Calculated properties

When NiO/NiO/Ag(100) under 2% tensile strain is calculated with VASP (PBE+U), the surface work function is 3.54 eV, the ΔE_ord is 38.2 meV and the work of separation is 0.451 J/m2. We ran r²SCAN on NdPt2Si2 (P4/nmm) and found that its mass per unit volume is 11.03 g/cm³, its signed distance to the hull of all other phases (positive above) is -89 meV/atom and its DOS at the Fermi level is 0.46 per eV per atom. We ran r²SCAN on YFe2B2 (I4/mmm) and found that its cell volume per atom is 11.9 A^3/atom. We ran our DFT code (r2SCAN) on CuAlO2–CuGaO2 alloy (50% CuGaO2) doped with Mg to 10^19.9 cm⁻³, grown at 950 °C, anion share 0.6, copper share 1 and a hydrogen partial pressure of 10^−2 bar, with a post-growth anneal at 600 °C (remark: hydrogen from H2 or its compound with the anion, whichever gives it the lower chemical potential) and found that its log10 of the hole concentration in cm⁻³ is 19.36 and its supersaturation Δμ is -0.813 eV. When a (011)-oriented surface of PtBeSi (Pnma) is calculated with r²SCAN, the γ_surf is 1.15 J/m2. When a H interstitial in LiSiBS4 (I-4) is calculated with r²SCAN, the single-atom hydrogen binding energy in the host is -1.41 eV, the relaxation volume Ω_rel of an interstitial hydrogen atom is 16.2 Å3 and the change in total magnetic moment of the cell on adding one H atom is 1 Bohr magnetons. When K2Ag2GeS4 (Fddd) is calculated with r²SCAN, the ΔE_f is -0.80 eV atom⁻¹. When a (100)-oriented surface of KAcRh4As4 (C2/m) (differently terminated) is calculated with r2SCAN+rVV10, the γ_surf is 0.88 J/m2. When GaAs with 50% GaSb, doped with 10^20.3 cm⁻³ Cd, grown at 700 °C with anion share 0.8 is calculated with VASP (PBEsol with hybrid band edges), the log10 of the hole concentration in cm⁻³ is 20.17, the log10 of the solubility limit in cm⁻³ is 19.49 and the supersaturation Δμ is 0.319 eV. When Si:B (N_B = 10^19.5 cm⁻³, T_growth = 1200 °C) is calculated with our DFT code (r2SCAN), the log10 of the hole concentration in cm⁻³ is 19.50 and the supersaturation Δμ is -0.266 eV. When ThBrF3 (Pnma) is calculated with r2SCAN+rVV10, the mass per unit volume is 7.38 g/cm³, the signed distance to the hull of all other phases (positive above) is -2 meV/atom and the atomization energy per atom is 5.93 eV atom⁻¹. We ran r2SCAN+rVV10 on ScNbN2Br2 (P2/c) and found that its cell volume per atom is 20.2 A^3/atom.